{"formula": "NH3SO3", "sg": "Pbca", "xc": "r²SCAN + spin-orbit coupling", "r2SCAN-calculated gap including spin-orbit effects [eV]": 6.45}
{"formula": "Ba2ZnGe3 (barium zinc germanide)", "sg": "Fmmm", "xc": "r²SCAN", "ε1 at 633 nm": 9.0, "imaginary dielectric function ε2(633 nm)": 13}
{"formula": "Ca2Pd3PtSn4 intermetallic", "sg": "P-4m2", "xc": "r²SCAN", "Pd 4d PDOS per atom integrated over occupied states": 9.4, "palladium 4d band centre (filled states only, Fermi level at zero) [eV]": -3.42, "Pt 5d PDOS per atom integrated over occupied states": 9.1, "platinum 5d band centre (filled states only, Fermi level at zero) [eV]": -3.42, "Sn 5s PDOS per atom integrated over occupied states": 1.5, "tin 5s band centre (filled states only, Fermi level at zero) [eV]": -7.69}
{"formula": "VCr3Al2 intermetallic", "sg": "P4mm", "xc": "r²SCAN", "V atomic magnetic moment μ(V) [μB]": -1.42}